First-principles data

r2SCAN+rVV10 run on α-GeTe in R3m, (11-20) surface, ending in GeTe over GeTe finished: tensile surface stress τ averaged over in-plane directions = 0.7 N/m
DFT-r2SCAN run on FeOSe in No. 14, (100) slab, terminated by Se over Fe finished: tensile surface stress τ averaged over in-plane directions = 2.5 N/m
DFT-r2SCAN run on SrCaO₄ in No. 5, (10-2) slab, terminated by O over O and SrCa finished: tensile surface stress τ averaged over in-plane directions = -0.5 N/m
DFT-r2SCAN run on B2 AgMg in No. 221, (100) slab, terminated by a half layer of Ag over Mg finished: tensile surface stress τ averaged over in-plane directions = 0.9 N/m
r2SCAN+rVV10 run on C₆H₁₂ClCuNO₅ in No. 9, (010) slab, terminated by H over Cl, O, CuCH₂, H, OH, N, O, C, C and C₂H₂ finished: tensile surface stress τ averaged over in-plane directions = 0.0 N/m
DFT-r2SCAN run on PtNbSi in No. 62, (001) slab, terminated by Nb over Si finished: tensile surface stress τ averaged over in-plane directions = 3.9 N/m
r2SCAN+U+rVV10 run on Tl₂MnF₅·H₂O in No. 63, (110) slab, terminated by a half layer of Tl over O finished: tensile surface stress τ averaged over in-plane directions = 0.3 N/m
r2SCAN+rVV10 run on La5RuTe2 in Pbam, (100) surface, ending in La over La and Te finished: tensile surface stress τ averaged over in-plane directions = 0.8 N/m
DFT-r2SCAN run on Al₃NiNb₂ in No. 194, (10-10) slab, terminated by Nb₂Al over 2 Al finished: tensile surface stress τ averaged over in-plane directions = 1.2 N/m
DFT-r2SCAN run on AlZrPt₂ in No. 194, (10-11) slab, terminated by a half layer of Al over Zr finished: tensile surface stress τ averaged over in-plane directions = 0.4 N/m
r2SCAN+rVV10 run on SnGe₃Te₄ in No. 47, (001) slab, terminated by a half layer of SnTe over GeTe finished: tensile surface stress τ averaged over in-plane directions = 0.0 N/m
DFT-r2SCAN run on Cr₂InSe₄ in No. 227, (111) slab, terminated by a half layer of Cr over In finished: tensile surface stress τ averaged over in-plane directions = 0.8 N/m
DFT-r2SCAN run on AuLaGe in No. 186, (10-10) slab, terminated by a half layer of La over AuGe finished: tensile surface stress τ averaged over in-plane directions = -0.6 N/m
DFT-r2SCAN run on Heusler SnHfPd₂ in No. 225, (111) slab, terminated by a half layer of Sn over Pd finished: tensile surface stress τ averaged over in-plane directions = 2.1 N/m
DFT-r2SCAN run on Zr6NiGa2 in P-62m, (10-10) surface, ending in Zr over Ga finished: tensile surface stress τ averaged over in-plane directions = 1.5 N/m
r2SCAN+U run on Ti₂GdO₅ in No. 55, (101) slab, terminated by Ti over GdO₂, pattern: 1 of 2 that end so finished: tensile surface stress τ averaged over in-plane directions = -0.3 N/m
DFT-r2SCAN run on WVO₄ in No. 65, (100) slab, terminated by O over VWO₂ finished: tensile surface stress τ averaged over in-plane directions = 2.3 N/m
DFT-r2SCAN run on FePSe in P21/c, (010) surface, ending in PSe over Fe finished: tensile surface stress τ averaged over in-plane directions = -0.4 N/m
DFT-r2SCAN run on Rh₂Y₅O₁₂ in No. 12, (11-2) slab, terminated by O over RhO₄ finished: tensile surface stress τ averaged over in-plane directions = 1.9 N/m
DFT-r2SCAN run on L12 trititanium aluminide, (111) slab, terminated by Ti₃Al over Ti₃Al finished: tensile surface stress τ averaged over in-plane directions = 0.7 N/m
DFT-r2SCAN run on GaAgPdMg in No. 216, (110) slab, terminated by GaAgPdMg over GaAgPdMg finished: tensile surface stress τ averaged over in-plane directions = 2.0 N/m
DFT-r2SCAN run on NiZrP₂ in No. 129, (100) slab, terminated by NiZrP2 over NiZrP2 finished: tensile surface stress τ averaged over in-plane directions = 1.1 N/m
DFT-r2SCAN run on CoPd7 in I4/mmm, (101) surface, ending in half a plane of Co over Pd finished: tensile surface stress τ averaged over in-plane directions = 1.8 N/m
DFT-r2SCAN run on V₆O₁₃ (hexavanadium tridecaoxide) in No. 69, (115) slab, terminated by O (out of 5 O) over 4 O (out of 5 O) and V finished: tensile surface stress τ averaged over in-plane directions = 0.5 N/m
DFT-r2SCAN run on Sc5Ge4 in Pnma, (001) surface, ending in half a plane of Sc over 2 Ge finished: tensile surface stress τ averaged over in-plane directions = 0.7 N/m
DFT-r2SCAN run on HfTi3O8 in P-1, (010) surface, ending in O over O, O, O and Hf finished: tensile surface stress τ averaged over in-plane directions = 1.8 N/m
DFT-r2SCAN run on AgO (silver(II) oxide) in No. 14, (001) slab, terminated by O over 2 Ag finished: tensile surface stress τ averaged over in-plane directions = 1.0 N/m
DFT-r2SCAN run on Nb₂CuLaO₇Br in No. 123, (001) slab, terminated by a half layer of CuBr over O finished: tensile surface stress τ averaged over in-plane directions = 0.4 N/m
DFT-r2SCAN run on LaAgIn2 in Cmcm, (110) surface, ending in La over Ag finished: tensile surface stress τ averaged over in-plane directions = 0.7 N/m
DFT-r2SCAN run on Al₄CoLa in No. 51, (001) slab, terminated by La over 2 Al finished: tensile surface stress τ averaged over in-plane directions = 1.1 N/m
DFT-r2SCAN run on Ga₅FeHf in No. 123, (112) slab, terminated by 2 Ga over HfFeGa finished: tensile surface stress τ averaged over in-plane directions = 2.6 N/m
DFT-r2SCAN run on NdZnSn in P63/mmc, (10-10) surface, ending in half a plane of Nd over ZnSn finished: tensile surface stress τ averaged over in-plane directions = 0.9 N/m